Y₂PtGa₃ in Fmmm, #69; r²SCAN; Y 4d contribution to N(E_F) in states per eV per Y atom: 0.55; Pt 5d contribution to N(E_F) in states per eV per Pt atom: 0.20; Ga 4s contribution to N(E_F) in states per eV per Ga atom: 0.008; Ga 4p contribution to N(E_F) in states per eV per Ga atom: 0.29
Cs₂Au₂Tl in C2/c, #15; r²SCAN; Au 5d contribution to N(E_F) in states per eV per Au atom: 0.035; Tl 6s contribution to N(E_F) in states per eV per Tl atom: 0.024; Tl 6p contribution to N(E_F) in states per eV per Tl atom: 1.03